r²SCAN+U predicts that Lu2NiO4 (space group #2) has a volume per atom of 11.7 Å³ per atom.